- Na2AuP (C2/c): hybrid DFT (HSE06) net magnetic moment 0.00 μB per atom
- Pd2Cu3 (C2/m): DFT (r2SCAN) net magnetic moment 0.00 μB per atom
- BaMnFeF7 (P2_1/c): r2SCAN+U net magnetic moment 0.00 μB per atom
- MnNiSn (F-43m): DFT (r2SCAN) net magnetic moment 1.24 μB per atom
- NiPd4O5 (P42/m): r2SCAN+U net magnetic moment 0.00 μB per atom
- GePo (R3m): r2SCAN+rVV10 net magnetic moment 0.00 μB per atom
- MnCoIr4Al2 (P4/mmm): DFT (r2SCAN) net magnetic moment 0.00 μB per atom
- Mg3NiSi2O8 (R-3m): r2SCAN+U net magnetic moment 0.00 μB per atom
- A15 Nb3Bi: DFT-PBEsol net magnetic moment 0.00 μB per atom
- RnF2 (P63/mmc): HSE06+D3 net magnetic moment 0.00 μB per atom
- Be12AlB6 (C2/m): DFT (r2SCAN) net magnetic moment 0.00 μB per atom
- PbC2NH8I2Br (P1): DFT (r2SCAN) net magnetic moment 0.00 μB per atom
- RuP3 (Im-3): r2SCANh net magnetic moment 0.00 μB per atom
- cubic NaWO3: DFT (r2SCAN) net magnetic moment 0.00 μB per atom
- KSnS2Cl (Pnma): DFT (r2SCAN) net magnetic moment 0.00 μB per atom
- Al2CrV3O12 (C2/m): r2SCAN+U (remark: the magnetic order is undecided) net magnetic moment 0.17 μB per atom